[ωB97M-V//r2SCAN+rVV10] atomic F adsorbed on bare Si0.5Ge0.5(100), with buckled dimers (p(2×2)), coverage 0.82 per nm² (remark: the same calculation in r2SCAN+rVV10 missed its lab check; one random arrangement of the alloy): adsorption energy, defined as E(adsorbate/surface) − E(surface) − E(free adsorbate) = -5.48 eV, adsorption energy referenced to half a gas-phase F₂ molecule = -4.67 eV
[r2SCAN+rVV10] aniline adsorbed on β-Si3N4(0001) with 6.0 OH and 6.0 NH per nm², coverage 0.67 per nm², intact (remark: not checked against measurements; the surface is metastable, as it has a lower form): adsorption energy, defined as E(adsorbate/surface) − E(surface) − E(free adsorbate) = -0.78 eV